compound & symmetry & system & functional & remark & result \\
\hline
HfTe$_2$ & P$\bar{3}$m1 & nanosheet, N = 3 layers & rev-vdW-DF2 & - & electronic DOS in a window of about ±0.2 eV centered on the Fermi energy 0.185 states/eV per atom \\
Li2PtSb & F-43m & - & AM05 & - & electronic DOS in a window of about ±0.2 eV centered on the Fermi energy 0.314 states/eV per atom; avg. Fermi velocity v$_F$ 8.103 10⁵ m/s \\
HfWO4 & Cmmm & (100) surface, 6.8 Å film & r2SCAN & - & electronic DOS in a window of about ±0.2 eV centered on the Fermi energy 0.250 states/eV per atom \\
Al$_2$MgSi$_2$ & - & slab model of the (11$\bar{2}$0) surface, roughly 8 angstroms thick, using the ordered phase's crystallographic axes, outermost aluminum atoms replaced by tin & PBEsol & - & electronic DOS in a window of about ±0.2 eV centered on the Fermi energy 0.298 states/eV per atom \\
MnP-type WP & Pnma & - & PBEsol & - & electronic DOS in a window of about ±0.2 eV centered on the Fermi energy 0.393 states/eV per atom \\
Ni2GeSi & P21/m & - & PW91 & - & electronic DOS in a window of about ±0.2 eV centered on the Fermi energy 0.279 states/eV per atom \\
Ga$_4$Ni$_3$ & C2/m & (001)-oriented surface, 13.9 Å thick layer & PBE & - & electronic DOS in a window of about ±0.2 eV centered on the Fermi energy 0.502 states/eV per atom \\
C$_2$HfTa & P4/mmm & (110)-oriented surface, 6.8 Å thick layer & PBE & - & electronic DOS in a window of about ±0.2 eV centered on the Fermi energy 0.275 states/eV per atom \\
Ag & R-3m & (0001) surface, 21.3 Å film & r²SCAN+D4 & - & electronic DOS in a window of about ±0.2 eV centered on the Fermi energy 0.280 states/eV per atom \\
NbOSe & P6$_3$mc & nanosheet, 1 ML & PBE+D3(BJ) & - & electronic DOS in a window of about ±0.2 eV centered on the Fermi energy 1.217 states/eV per atom \\
CuSn$_4$ & Ccce & (110)-oriented surface, 11.1 Å thick layer & PBEsol & doubtful & electronic DOS in a window of about ±0.2 eV centered on the Fermi energy 0.462 states/eV per atom \\
GaTi$_2$ & P6$_3$/mmc & - & r2SCAN & - & electronic DOS in a window of about ±0.2 eV centered on the Fermi energy 1.052 states/eV per atom \\
α-Zr & - & (0001)-oriented surface, 12.9 Å thick layer & PBEsol & - & electronic DOS in a window of about ±0.2 eV centered on the Fermi energy 1.285 states/eV per atom \\
marcasite FeTe$_2$ & - & (010)-oriented surface, 12.3 Å thick layer & PW91 & doubtful & electronic DOS in a window of about ±0.2 eV centered on the Fermi energy 0.653 states/eV per atom \\
FeMn$_2$O$_6$ & Cmce & nanosheet, 1 ML & PBE+D3(BJ) & not the ground state & electronic DOS in a window of about ±0.2 eV centered on the Fermi energy 0.546 states/eV per atom; spin polarization P close to the Fermi level -100 %; maximum local spin moment 2.783 μB \\
Ir$_2$MoSi$_2$Zr & Pmc2$_1$ & (010)-oriented surface, 14.5 Å thick layer & r²SCAN+rVV10 & - & electronic DOS in a window of about ±0.2 eV centered on the Fermi energy 0.605 states/eV per atom \\